First-principles data

[HSE06] Al3BP4 in R3m, #160: formation energy per atom = -0.46 eV per atom
[r²SCAN+rVV10] SrNiTeO6 in P312, #149: formation energy per atom = -1.71 eV per atom
[r²SCAN] Sn2Ge3C5Si2 in P1: formation energy per atom = 0.61 eV per atom
[r²SCAN] ScAl4Sb3P2 in P1, #1: formation energy per atom = -0.47 eV per atom
[WC] ZrTaW2Si2 in Fmm2 (remark: doubtful: it includes the strain energy of another functional's geometry): formation energy per atom = -0.40 eV per atom
[SevenNet-l3i5 (machine-learned potential)] Sr2ZnS2F2 in P-4m2, #115: formation energy per atom = -2.50 eV per atom
[WC] ScTiCo4 in F-43m, #216: formation energy per atom = -0.36 eV per atom
[GGA-PBEsol] Hf2NbSe2Te4 in P3m1 (remark: doubtful: it includes the strain energy of another functional's geometry): formation energy per atom = -0.84 eV per atom
[HSE06] ScTa3Zr2 in P-62m, #189 (remark: doubtful: it includes the strain energy of another functional's geometry): formation energy per atom = 0.24 eV per atom
[PET-OMAD-S (machine-learned potential)] ZrSc7Sb4 in I-42m, #121: formation energy per atom = -0.84 eV per atom
[MACE-MPA-0 (machine-learned potential)] Au3GeS4 in I-42m, #121: formation energy per atom = -0.02 eV per atom
[AM05] K2CaCdBiSb in I2_12_12_1, #24 (remark: doubtful: it includes the strain energy of another functional's geometry): formation energy per atom = -0.57 eV per atom